Calculated properties

With r²SCAN, we obtain for Cl substituting for Al at the coincidence interface of NiAl(110) with N-terminated wurtzite AlN(000-1) (one solute atom per 0.93 nm², matched at 8:11 surface cells, rotated by 12.4°, AlN strained by 3.7% and -2.7%) (remark: not checked against measurements; an idealized interface, with no sites tried inside the AlN; the solute relaxes over 1 Å off that site) a segregation energy from a substitutional site in bulk NiAl (negative if bound) (most stable site) of -3.31 eV.